With rev-vdW-DF2, we obtain for CHCHCHCHCH* on Pt(111) a net atoms-in-molecules (AIM) charge of the adsorbate of -0.04 e, an adsorption-induced work function shift Δφ for a surface area of 1.29 nm² per adsorbate of -0.97 eV and a highest adsorbate normal-mode frequency (harmonic approximation) of 3068 cm-1. With rev-vdW-DF2, we obtain for atomic C on Al–Co-terminated CoAl(110) in the presence of 6.6 adsorbed CO per nm² (0.91 nm² of surface per periodic cell) (remark: the layer rearranges into a higher form than its reference, and a lower one may exist) a net atoms-in-molecules (AIM) charge of the adsorbate of -1.60 e, a ΔΦ (after minus before adsorption) of -0.01 eV and a highest adsorbate normal-mode frequency (harmonic approximation) of 866 cm-1.